First-principles data

Task: estimate the GAM result for HfPtTe$_{4}$ [C2/m] (remark: doubtful: it includes the strain energy of another functional's geometry).
Answer: formation energy per atom -0.2 eV per atom